zirconium-doped rutile GeO<sub>2</sub> (P42/mnm), 2.08% Ge-site substitution, 7.5×10²⁰ cm⁻³ (non-SOC calculation, ordered array of neutral impurities, host at its undoped r2SCAN lattice constants) was studied in LAK on r2SCAN geometries (remark: not checked against measurements), where its mean energy of the second-lowest Zr d level in the conduction band (above the valence band edge) equals 5.54 eV, its bottom of the second-lowest Zr d level in the conduction band (above the valence band edge) equals 5.23 eV, its top of the second-lowest Zr d level in the conduction band (above the valence band edge) equals 5.72 eV, its filling of the second-lowest Zr d level in the conduction band equals 0.0 % and its share on Zr of the second-lowest Zr d level in the conduction band equals 67 %.